Simulation summary

We ran LAK on the (001) surface of MgBi2O6 [P42/mnm] (14.7 Å film) (remark: doubtful: it includes the strain energy of another functional's geometry) and found that its surface energy is 1.66 J/m². When the (101) facet of LaTeSe₂O [P4/nmm] (film 7.9 angstroms in thickness) is calculated with BLYP (remark: doubtful: it includes the strain energy of another functional's geometry), the surface energy is 0.38 J/m². We ran BEEF-vdW on the (100) facet of NiPS [Pca2₁] (film 10.9 angstroms in thickness) (remark: doubtful: it includes the strain energy of another functional's geometry) and found that its surface energy is 0.44 J/m². When the (11-20) surface of CaYS2 [P63/mmc] (5.8 Å film) is calculated with DFT (PBEsol), the surface energy is 1.10 J/m². We ran mBEEF on the (100) facet of Y₂RhNiAl [Imm2] (film 6.2 angstroms in thickness) (remark: doubtful: it includes the strain energy of another functional's geometry) and found that its surface energy is 1.38 J/m². We ran DFT (r2SCAN) on the (100) facet of GdCuOSe [P4/nmm] (film 3.9 angstroms in thickness) (remark: doubtful: it includes the strain energy of another functional's geometry) and found that its surface energy is 0.76 J/m². When the (010) facet of AuAl [Pnma] (film 7.0 angstroms in thickness) is calculated with LDA+SOC, the surface energy is 1.46 J/m². When the (100) surface of Mg5HfAu6 [C2/m] (13.9 Å film) is calculated with hybrid DFT (HSE06) (remark: doubtful: it includes the strain energy of another functional's geometry), the surface energy is 0.84 J/m². We ran DFT (PBEsol) on the (110) facet of LaCuIn₂ [Cmcm] (film 8.3 angstroms in thickness) and found that its surface energy is 1.11 J/m². We ran SevenNet-0 (machine-learned potential) on the (10-10) facet of VCu₂ [P6/mmm] (film 7.2 angstroms in thickness) and found that its surface energy is 1.82 J/m². When the (100) facet of Ca₄ZnO₅ [I4] (film 11.0 angstroms in thickness) is calculated with MS1 (remark: doubtful: it includes the strain energy of another functional's geometry), the surface energy is 0.90 J/m². We ran DFT (r2SCAN) on the (100) facet of Fe₃Al₂ [Fdd2] (film 8.6 angstroms in thickness) (remark: doubtful: it includes the strain energy of another functional's geometry) and found that its surface energy is 1.76 J/m². We ran MACE-MPA-0 (machine-learned potential) on the (001) facet of Mn₅Co₆Si [Immm] (film 17.8 angstroms in thickness) and found that its surface energy is 2.04 J/m². We ran DFT (PBEsol) on the (111) facet of Rb₂ReCl₆ [Fm-3m] (film 11.5 angstroms in thickness) (remark: not the ground state) and found that its surface energy is 0.07 J/m². We ran DFT (PBEsol) on the (010) surface of HfTi7N4 [Imm2] (10.4 Å film) and found that its surface energy is 2.55 J/m². When the (010) facet of Ni₅In₃Sn₂ [Cmcm] (film 12.7 angstroms in thickness) is calculated with r2SCAN+rVV10 (remark: doubtful: it includes the strain energy of another functional's geometry), the surface energy is 1.54 J/m². We ran SevenNet-0 (machine-learned potential) on the (11-20) facet of Y₂Ni₂Te [P-6m2] (film 6.0 angstroms in thickness) and found that its surface energy is 0.97 J/m². We ran BEEF-vdW on the (010) facet of InGaB₂As₄ [P1] (film 5.5 angstroms in thickness) (remark: doubtful: it includes the strain energy of another functional's geometry) and found that its surface energy is 0.57 J/m². We ran MACE-MPA-0 (machine-learned potential) on the (100) surface of Mo2Sb3 [C2/m] (11.8 Å film) and found that its surface energy is 0.59 J/m². We ran PET-MAD-S 1.6 (machine-learned potential) on the (11-20) surface of GaAlBi2 [R3m] (6.7 Å film) and found that its surface energy is 0.45 J/m². When the (100) surface of KAgSe [P4/nmm] (13.3 Å film) is calculated with MACE-MPA-0+D3(BJ) (machine-learned potential), the surface energy is 0.58 J/m². We ran hybrid DFT (HSE06) on the (11-20) facet of Pb₄SnS₅ [R-3m] (film 8.3 angstroms in thickness) (remark: doubtful: it includes the strain energy of another functional's geometry) and found that its surface energy is 0.16 J/m². When the (100) facet of WMo [P4/nmm] (film 4.4 angstroms in thickness) is calculated with EAM (force field), the surface energy is 2.36 J/m². When the (001) facet of Ta₈Au [I4/mmm] (film 6.8 angstroms in thickness) is calculated with DFT (PBEsol), the surface energy is 3.01 J/m².